## MnCu$_{4}$S$_{5}$ [I-4], +1% biaxial strain in the (001) plane
BEEF-vdW results
density of states within about 0.2 eV of the Fermi energy: 0.497 states/eV per atom
degree of spin polarisation around E$_{F}$: 32.33 %
highest spin moment of any atom: 1.859 μ_B

## PtCuAl$_{2}$ [Cmme]
PET-OMat-S (machine-learned potential) results
polycrystalline shear modulus in the Voigt-Reuss-Hill approximation: 55.19 GPa
modulus of elasticity (Hill average): 147.3 GPa
Poisson's ratio (Voigt–Reuss–Hill average): 0.334
polycrystalline P-wave velocity: 4.897 km/s
polycrystalline transverse sound velocity: 2.445 km/s
Debye characteristic temperature from elastic data: 338.4 K

## B2 CoGa, +3.6% uniaxial strain along [001]
r2SCAN-L results
remark: doubtful: the average over energy may be far from the value at the Fermi level itself, and can even change the other way
density of states within about 0.2 eV of the Fermi energy: 0.557 states/eV per atom

## Mg$_{3}$Zn$_{2}$Se$_{2}$Te$_{3}$ [Imm2]
MACE-MPA-0 (machine-learned potential) results
bulk elastic modulus: 43 GPa

## Ta3GaC2 [P63/mmc]
r2SCAN results
volume: 13.2 Å³ per atom

## CS$_{2}$ (carbon disulfide) [Cmce]
r2SCAN+rVV10 results
strong-absorption onset (α = 10 μm⁻¹): 3.315 eV
reflectance (589 nm): 17.48 %
RI at 589 nm: 2.437
k at 589 nm: 0.000
RI at 193 nm: 1.287
k at 193 nm: 0.062

## Sb$_{3}$Te$_{2}$S$_{2}$ [C2/m]
N12 results
density of states within about 0.2 eV of the Fermi energy: 0.435 states/eV per atom

## MgZnGa$_{2}$Al$_{2}$O$_{8}$ [Imm2], -0.5% biaxial strain in the (001) plane
PBE0 results
computed energy band gap: 6.16 eV

## Ru$_{2}$Co$_{2}$Ni$_{3}$ [Cmmm]
PBEsol results
volume: 11.4 Å³ per atom

## Mg$_{3}$HfTi$_{2}$Ag$_{6}$ [Cmmm]
PBEsol+DMFT results
highest long-lived on-site d-electron moment in the paramagnetic (PM) phase: 0.773 μ_B
highest instantaneous on-site magnetic moment of the d electrons: 1.814 μ_B
m*/m$_{band}$: 1.540

## cubic lead titanate
r2SCAN results
computed energy band gap: 1.96 eV

## Zr$_{2}$CrWTa$_{4}$C$_{8}$ [P-1], -1.5% biaxial strain in the (001) plane
r2SCAN results
volume: 11.0 Å³ per atom

## Sc$_{3}$Pt$_{2}$Ga [Immm], -1% biaxial strain in the (010) plane
SCAN+rVV10 results
density of states within about 0.2 eV of the Fermi energy: 0.521 states/eV per atom

## AlGaTeSSe [Pc]
HSE06 results
computed min. direct gap: 2.917 eV

## SrNiCoSn$_{2}$ [P4/nmm]
CHGNet 0.3.0 (machine-learned potential) results
volume: 20.9 Å³ per atom

## C4H6N6O3 [C2/c], -1.2% biaxial strain in the (001) plane
HSE06+D3 results
longest O–neighbour distance in the first coordination sphere: 1.352 angstrom

## GaIn4P2As3 [R3m]
HSE06 results
computed energy band gap: 0.69 eV

## Ru5Rh [C2/m], -2.4% biaxial strain in the (001) plane
SevenNet-0 (machine-learned potential) results
volume: 13.8 Å³ per atom

## ZrNiAs [Cmcm], +0.8% biaxial strain in the (001) plane
r2SCAN+D3(BJ) results
length of lattice vector a: 3.643 angstrom
lattice parameter b: 14.13 angstrom
unit-cell parameter c: 3.891 angstrom
density ρ: 7.456 g/cc
nearest-neighbor distance averaged over all atoms: 2.404 angstrom
shortest As–X distance (X in the first shell): 2.228 angstrom

## ZrTi$_{4}$Te$_{10}$ [P-3m1]
rVV10 results
lowest ω$_{opt}$(Γ) (< 0 if imaginary): 14.99 cm^-1

## MgCrRh$_{2}$ [P4/mmm]
HSE06 results
lowest ω$_{opt}$(Γ) (< 0 if imaginary): 148.1 cm^-1

## C$_{16}$H$_{10}$O$_{4}$S$_{10}$ [P-1], at 1 GPa
HSE06+D3(BJ) results
remark: doubtful: the cell isn't fully relaxed; without LO-TO splitting
highest-frequency Γ mode without LO–TO splitting: 3218 cm^-1

## FeNi$_{4}$PdSb [P4/mmm]
r2SCAN results
volume: 13.6 Å³ per atom

## Al2OTeCl2 [Pmmn], at 1 GPa
r2SCAN+rVV10 results
density of states within about 0.4 eV of the Fermi energy: 0.124 states/eV per atom